formula	case	theory	remark	ΔE_B(Zn 1s, initial state) with respect to the pristine-film Zn average [eV]	initial-state Zn 1s core-level shift (CLS) from the same atom's binding energy in the pristine structure [eV]
melt-quenched amorphous InGaZnO₄ (quench rate 3 K/ps)	Zn atom (neighbours O at 1.93, 2.01 and 2.11 Å; H at 1.78 Å; nearest metal Ga at 2.79 Å; 1.66 Å from the defect) at an O vacancy holding one H (charge -1; as H on metal; the missing O was bonded to 2 In, 1 Ga and 1 Zn; nearest metals Zn at 1.7 Å, Ga at 1.7 Å, In at 2.0 Å, In at 2.3 Å and Zn at 3.2 Å)	r2SCAN	not checked against measurements; a learned potential made the glass; it may ionize in a larger cell; metals trap two of the electrons, and in HSE06 such forms are almost never as stable as charge +1; without the cell's charged background, about 0.2 eV higher per unit of positive charge; with the core hole its sign may differ	0.89	0.78